Computed values

Q: What does r2SCAN give for MgPd2 (space group Pnma)?
A: The ω_log (r2SCAN) is 13.5 meV and the twice the first moment of the Eliashberg function α²F(ω) in r2SCAN is 28 meV².

Q: What does r2SCAN give for RhGe4 (space group P3_121)?
A: The ω_log (r2SCAN) is 14.4 meV, the intrinsic London penetration depth calculated with r²SCAN is 105 nm, the clean-limit coherence length (r2SCAN) is 135 nm, the r2SCAN superconducting gap anisotropy on the Fermi surface is 32 % and the twice the first moment of the Eliashberg function α²F(ω) in r2SCAN is 174 meV².